Compound & Symmetry & Case & experimental value & Theory & Remark & Result \\
\hline
alpha-W & - & -1% uniaxial strain along [110] & unstrained W (Im-3m): band gap 0 eV (a metal, no gap) & HSE06 & - & calculated band gap 0.00 eV \\
CaAuIn$_3$ & No. 107 & - & - & HSE06 & without LO-TO splitting & top optical phonon 175 cm-1 \\
CuSnBi & No. 166 & - & - & HSE06 & - & calculated band gap 0.00 eV \\
Mg$_4$Hg$_2$STe$_5$ & No. 156 & at 2 GPa & - & TM & - & density of states within about 0.4 eV of the Fermi level 0.266 states/eV per atom \\